Simulation summary

* interstitial Co in amorphous Al3O3N, charge state -1, averaged over the lowest-energy site in each cell: r²SCAN (remark: this method missed its lab check; a learned potential made the glass) distance from Co to its nearest neighbor 2.12 Å
* an extra Co atom in amorphous GeSe, charge +2, mean over cells' lowest sites: r²SCAN (remark: this method missed its lab check; a learned potential made the glass) distance from Co to its nearest neighbor 2.29 Å